First-principles data

Compound & Space group & Method & Result \\
\hline
Ba$_4$Ce$_2$O$_7$ & Cmce & r²SCAN & calculated density 5.69 g/cm³; ΔE vs. competing phases 60 meV atom⁻¹; E$_{coh}$ per atom 5.83 eV per atom \\
ScRuSn & P-62m & r²SCAN & calculated density 7.90 g/cm³; ΔE vs. competing phases 89 meV atom⁻¹; E$_{coh}$ per atom 5.07 eV per atom; D(E$_F$) 0.56 per eV per atom \\
GaPt$_3$Sc$_4$ & R3m & r²SCAN & calculated density 9.68 g/cm³; ΔE vs. competing phases 20 meV atom⁻¹; E$_{coh}$ per atom 5.66 eV per atom; D(E$_F$) 0.49 per eV per atom \\
K$_2$Pb$_2$Te$_3$ & C2/c & r²SCAN+rVV10 & calculated density 5.36 g/cm³; ΔE vs. competing phases 19 meV atom⁻¹; E$_{coh}$ per atom 3.01 eV per atom \\